| compound | symmetry | system | method | result |
|---|---|---|---|---|
| Cu5Ge2Te7 | C2 | - | r2SCAN+rVV10 | Cu–Te nearest-neighbor distance 2.53 Å; Ge–Te nearest-neighbor distance 2.62 Å |
| BrHg4 | C2/m | - | r2SCAN+rVV10 | volume-specific absorption cross-section σ_abs/V of a small sphere in H₂O (400–700 nm) 13 μm²/μm³; volume-specific absorption cross-section σ_abs/V of a small sphere in H₂O (700–1350 nm) 4.5 μm²/μm³ |
| LaMg4Rh | Pmma | - | r²SCAN | heat of formation -0.34 eV atom⁻¹ |
| Na2NdAcTe4 | P2/m | - | r2SCAN+rVV10 | average volume per atom 34.6 Å^3/atom |
| Pd4Rb2S17U6 | P4/mnc | - | r²SCAN | avg. Bader vol. (Rb) 27.5 Å3; avg. Bader vol. (Pd) 18.7 Å3; avg. Bader vol. (U) 18.8 Å3; avg. Bader vol. (S) 26.1 Å3 |
| Al2CoCu3Hf2 | P3m1 | - | r²SCAN | d ln M/d ln V 3.15; bulk modulus 144 GPa |
| NbRu3V2 | P4/mmm | 99Ru Mössbauer spectrum | r²SCAN | mean isomer shift δ with respect to metallic ruthenium 0.09 mm/s |
| Co3FeSc4 | I4/mmm | - | r²SCAN | Sc–Co nearest-neighbor distance 2.71 Å; Sc–Fe nearest-neighbor distance 2.76 Å |